Calculated properties

1. MgFe2O3, (001) film, about 13 Å thick, with Co for the outermost Fe: PBEsol avg. NN distance rNN 2.101 Å, thickness between the outermost atoms 10.70 Å, nearest-neighbour separation between a substitutional atom and the host film 2.100 Å
2. TiRuGe2O8 in No. 44: SevenNet-0 (machine-learned potential) arithmetic mean of the Voigt and Reuss shear moduli 89.33 GPa, Hill Young's modulus EH 233.2 GPa, highest Γ-point phonon frequency of the simulation cell 735.7 1/cm, energy of mixing ΔE_mix (reference states: TiRu3O8 and TiGe3O8, both in space group Immm) 32.95 meV atom⁻¹, Poisson's ratio (Voigt–Reuss–Hill average) 0.305, polycrystalline longitudinal sound velocity 7.510 km s⁻¹
3. α-Ti in P63/mmc, (0001) surface, 20.9 Å film: LDA (VWN) (remark: doubtful: it includes the strain energy of another functional's geometry) E_surf 2.2 J m-2 [experiment: Ti (P63/mmc): mean surface energy 1.7 J/m²]
4. Li6Sb2Se3S3 in P1: PBEsol mean nearest-neighbour (NN) distance of selenium for a coordination number of 5 2.611 Å
5. TaNbO5 in No. 11, (0 1 0)-oriented surface, slab thickness = 3.8 Å: PBEsol avg. NN distance rNN 1.848 Å, slab thickness between the outermost nuclei 2.232 Å, min. internuclear distance 1.808 Å
6. kesterite Cu2ZnSnSe4 in I-4, Mn substituting for Cu (site 1 of 2), under +2.4% of biaxial strain in the (001) plane, 1 in 8: PBEsol (remark: doubtful: the moment doesn't fit the electron count, so bands are partly filled on this k-mesh) net μ_spin per cell 4.444 μ_B, largest atomic spin magnetic moment 3.953 μ_B
7. CuZn2GaS4 in No. 121: PBEsol enthalpy of formation -0.7 eV/atom
8. IrSbTe in No. 29, (1 0 0)-oriented surface, slab thickness = 12.8 Å: PBEsol calculated band gap 0.2 eV
9. PtSn3P2 in No. 1: r2SCAN density of states N(E) averaged over approximately EF ± 0.4 eV 0.129 states/eV per atom
10. LaMn2Si2 in I4/mmm, (101) surface, 3.7 Å film: LDA magnetic moment 1.2 μB per atom
11. wurtzite aluminium nitride in No. 186, (10-10)-oriented surface, slab thickness = 10.8 Å: SCAN IP 5.9 eV [experiment: AlN (P63mc): ionisation energy 9.5 eV (air-exposed epitaxial film, unchanged after sputter and anneal, synchrotron ARUPS)]
12. GaAl2PAs2 in No. 8, P_Ga^{×} center, 36 atoms/cell: PBEsol0 calculated E_gap (HOMO-LUMO) 1.160 eV
13. Rb2HfI5Cl in No. 107: SevenNet-0 (machine-learned potential) enthalpy of formation -1.5 eV/atom
14. CuAl2-type iron hemiboride, (1 0 1)-oriented surface, slab thickness = 4.8 Å: LDA (remark: doubtful: it includes the strain energy of another functional's geometry) E_surf 3.4 J m-2
15. SnCuO2 in No. 99, freestanding sheet, number of layers: 2: LDA (remark: doubtful: it includes the strain energy of another functional's geometry) energy of cleavage 0.4 J m-2
16. In8O11N in No. 1, dopants on mutually distant sites: r2SCANh+D4 net μ_spin per cell 2 μ_B, largest atomic spin magnetic moment 0.691 μ_B
17. PtCo2Si6 in No. 71, (0 0 1)-oriented surface, slab thickness = 17.1 Å: PBEsol E_surf 2.0 J m-2
18. InGaAlN3 in No. 8, (0 1 0)-oriented surface, slab thickness = 4.9 Å: HSE06@PBE calculated direct gap Eg,dir 1.874 eV
19. MgZnO2 in No. 156, Mn_Zn center (site 3 of 3), 11.1% Mn substitution: LDA net μ_spin per cell 5 μ_B, largest atomic spin magnetic moment 4.399 μ_B
20. TiZrCN in No. 123, (1 1 0)-oriented surface, slab thickness = 9.0 Å: PBEsol E_surf 1.4 J m-2
21. TiCrCl6 in No. 146, freestanding sheet, thickness 1 layer: rev-vdW-DF2 energy of cleavage 0.2 J m-2
22. CrMo3C2N2 in P-6m2, (11-20) surface, 5.6 Å film: r2SCAN (remark: doubtful) electron work function 4.1 eV
23. NaLi7O4 in No. 215: PBE highest Γ-point phonon frequency of the simulation cell 653.6 1/cm, energy of mixing ΔE_mix (reference states: Li2O and Na2O, both in space group Fm-3m) 64.34 meV atom⁻¹
24. Al6Ga2PAs7 in No. 8: r2SCAN enthalpy of formation -0.6 eV/atom
25. Bi2Sb4Te9 in No. 1, Vac_Te^{×} center (site 1 of 9), 30-atom cell, chemical potentials of the pure elements: PET-MAD-S 1.6+D3(BJ) (machine-learned potential) formation energy E_f 1.7 eV
26. TiMoCN in P3m1: PBE magnetic moment 0.2 μB per atom
27. SnGeO4 in No. 65, (0 1 0)-oriented surface, slab thickness = 13.1 Å: PBEsol E_surf 1.1 J m-2
28. PdNiSeTe in No. 156, (11-20)-oriented surface, slab thickness = 4.0 Å: LDA (remark: doubtful: it includes the strain energy of another functional's geometry) E_surf 0.5 J m-2
29. MoSTe in No. 164, freestanding sheet, number of layers: 3: LDA (remark: doubtful) IP 3.8 eV
30. Cs5RbCl6 in No. 164: PBEsol B0 15 GPa
31. aluminum(III) oxide (Al2O3) in No. 160, (11-20)-oriented surface, slab thickness = 6.0 Å: HSE06 calculated direct gap Eg,dir 5.783 eV [experiment: bulk Al2O3 (sapphire, R-3c): band gap 8.86 eV (perpendicular orientation)]
32. CoCu in P2/m, (001) surface, 18.2 Å film: PBE (remark: doubtful: it includes the strain energy of another functional's geometry) E_surf 2.0 J m-2